Calculated properties

When As1 Cd3 Cl3 (No. 62) is calculated with r²SCAN+rVV10, the C44 is 9.0 GPa, the C55 is 8.0 GPa and the C66 is 14.4 GPa.
When F3 Ge1 (No. 148) is calculated with DFT-r2SCAN, the C11 is 38.2 GPa, the C12 is -1.6 GPa, the C13 is 19.8 GPa, the C33 is 54.4 GPa, the C44 is 31.6 GPa and the C14 is -15.9 GPa.